Simulation summary

PBE run on WZrS3Se in P3m1, neutral S-on-Se antisite, 24-atom cell finished: density of states within about 0.4 eV of the Fermi energy = 0.201 states/eV per atom
PBEsol run on MnSnO3 in R32 (remark: not the ground state; doubtful) finished: density of states within about 0.4 eV of the Fermi energy = 0.120 states/eV per atom, spin polarization ratio near the Fermi energy = 68.25 %
optB86b-vdW run on LaPt2Si2 in I4/mmm, neutral C interstitial, 25-atom cell finished: density of states within about 0.4 eV of the Fermi energy = 0.413 states/eV per atom
r2SCAN run on Mo1 N1 in P63/mmc, No. 194, Mn atom occupying a Mo lattice site (site 1 of 2), on 1 of 16 sublattice sites finished: density of states within about 0.4 eV of the Fermi energy = 0.398 states/eV per atom, spin polarization ratio near the Fermi energy = 9.06 %, net spin magnetic moment per cell = 3.608 μB, maximum site-projected spin moment = 3.706 μB
rev-vdW-DF2 run on RbAg4In6 in P-6m2, Hg substituting for Ag (9-fold site), 25% Hg finished: density of states within about 0.4 eV of the Fermi energy = 0.363 states/eV per atom
WC run on C6 Ta5 V1 in P-3m1, No. 164 finished: density of states within about 0.4 eV of the Fermi energy = 0.366 states/eV per atom
PBEsol run on Co1 Ni1 Si4 in P-1, No. 2, neutral Ni-on-Si antisite defect (next to 1 Co and 3 Ni), 36-atom simulation cell finished: density of states within about 0.4 eV of the Fermi energy = 0.311 states/eV per atom
PBE run on Nb1 O8 Ta2 V1 in Cmm2, No. 35, neutral Nb-on-Ta antisite defect (site 1 of 2), 24-atom simulation cell finished: density of states within about 0.4 eV of the Fermi energy = 0.436 states/eV per atom, spin polarization ratio near the Fermi energy = 34.75 %, net spin magnetic moment per cell = 6.377 μB, maximum site-projected spin moment = 2.177 μB
PBEsol run on CaF2-type NiSi2, neutral vacant Ni site, 24-atom simulation cell finished: density of states within about 0.4 eV of the Fermi energy = 0.287 states/eV per atom
PBE run on LiRuSn4 in I4/mcm finished: density of states within about 0.4 eV of the Fermi energy = 0.359 states/eV per atom
r2SCAN run on S5 Se1 Ti6 in P-6m2, No. 187 (remark: doubtful: the average over energy may be far from the value at the Fermi level itself, and can even change the other way) finished: density of states within about 0.4 eV of the Fermi energy = 0.539 states/eV per atom
PBEsol run on Zr2Si in I4/mcm finished: density of states within about 0.4 eV of the Fermi energy = 0.571 states/eV per atom